First-principles data

| compound | symmetry | case | experiment | theory | remark | formation energy per atom [eV atom⁻¹] |
|---|---|---|---|---|---|---|
| Re<sub>2</sub>S<sub>2</sub>SeTe | - | two-dimensional crystal | - | r2SCAN+rVV10 | doubtful: it includes the strain energy of another functional's geometry | -0.24 |
| Hg2BeTe3 | I4/mmm | - | - | PBEsol | - | 0.06 |
| germanium monosulfide | F-43m, cubic | - | GeS (orthorhombic, Pnma): formation enthalpy = -69 kJ/mol | PET-OMAD-S (machine-learned potential) | doubtful: it includes the strain energy of another functional's geometry | 0.05 |
| KVN2 | Fd-3m | - | - | RPA@r2SCAN | - | -0.62 |
| Sc5As4Se | I4/m | - | - | SOGGA | doubtful: it includes the strain energy of another functional's geometry | -1.47 |
| Tl<sub>3</sub>ZnAsSe<sub>4</sub> | P1, triclinic | - | - | r2SCAN | - | -0.31 |
| C<sub>10</sub>H<sub>12</sub>P<sub>2</sub>O<sub>4</sub> | P-1, triclinic | - | - | rVV10 | - | -0.31 |
| PtHf<sub>2</sub>Se<sub>6</sub> | R-3, rhombohedral | - | - | rMS-RPBEl | doubtful: it includes the strain energy of another functional's geometry | -0.91 |
| MoReS<sub>2</sub>Se<sub>2</sub> | R3m, rhombohedral | - | - | LDA | doubtful: it includes the strain energy of another functional's geometry | -0.58 |
| Cu<sub>5</sub>Ti | F-43m, cubic | - | - | LDA | doubtful: it includes the strain energy of another functional's geometry | 0.00 |
| Fe<sub>3</sub>Ta<sub>2</sub>Hf | P4/mmm, tetragonal | - | - | LDA | - | -0.28 |
| SrAg2F8 | I422 | - | - | HSE06 | - | -1.88 |
| GaRh<sub>2</sub>YGe | P4/nmm, tetragonal | - | - | PBEsol | - | -0.89 |
| Sc<sub>4</sub>SiGeTe<sub>2</sub> | P2/m, monoclinic | - | - | PBEsol | - | -1.03 |
| InCu<sub>2</sub>U<sub>2</sub> | P4/mbm, tetragonal | - | - | PBEsol | not the ground state | 0.35 |
| Au<sub>2</sub>Ta<sub>2</sub>C | R-3m, rhombohedral | - | - | vdW-DF3-opt2 | - | -0.39 |
| ScSb<sub>3</sub>S<sub>3</sub>Te<sub>3</sub> | Pm, monoclinic | - | - | MACE-MPA-0 (machine-learned potential) | doubtful: it includes the strain energy of another functional's geometry | -0.51 |
| NiCo<sub>2</sub>Mo<sub>3</sub> | P-6m2, hexagonal | - | - | PBEsol | - | 0.17 |
| PdBa<sub>2</sub>S | R-3m, rhombohedral | - | - | PBEsol | - | -1.17 |
| Au<sub>5</sub>Ta | Cmmm, orthorhombic | - | - | PBEsol | - | 0.04 |
| Ti3VS6Se2 | P3m1 | - | - | r2SCAN | doubtful: it includes the strain energy of another functional's geometry | -1.22 |
| Pd<sub>8</sub>Pt<sub>4</sub>Zr<sub>3</sub>Hf | I4/mmm, tetragonal | - | - | PET-OMat-S (machine-learned potential) | - | -0.92 |
| ZnCd<sub>3</sub>S<sub>3</sub>Se | Amm2, orthorhombic | - | - | r2SCAN | - | -0.79 |
| NiPd<sub>2</sub>ZrSi<sub>4</sub> | Pm, monoclinic | - | - | r2SCAN | - | -0.46 |
| Ga<sub>3</sub>RuLa | I4mm, tetragonal | - | - | r2SCAN | - | -0.55 |
| In<sub>6</sub>Zr | Fm-3m, cubic | - | - | PET-MAD-S 1.6 (machine-learned potential) | - | -0.20 |
| GaIn<sub>6</sub>Sb<sub>7</sub> | R3, rhombohedral | - | - | PBEsol+D3(BJ) | doubtful: it includes the strain energy of another functional's geometry | 0.01 |
| Rh4Au2Ni5 | P-1 | - | - | r2SCAN | doubtful: it includes the strain energy of another functional's geometry | 0.10 |
| Mn2Co3Al | P-3m1 | - | - | SOGGA | - | -0.23 |
| AlInSe<sub>2</sub> | I-42d, tetragonal | - | - | LDA | - | -0.56 |
| PuGaSn | P6/mmm | - | - | AM05 | - | -0.34 |
| Li<sub>4</sub>Pd | Immm, orthorhombic | - | - | BEEF-vdW | - | -0.24 |